* molybdenum iron gallium germanide MoFeGa2Ge2 in P-4m2, no. 115: DFT-LDA (remark: doubtful) spin polarisation of the electronic states near the Fermi level -13.03 %
* MnMoN2 in P63/mmc: DFT (PBEsol) (remark: doubtful) spin polarisation of the electronic states near the Fermi level -9.51 %